First-principles data

Sc4C3 in I-43d by GW (G0W0@r2SCAN) => calculated bandgap 1.04 eV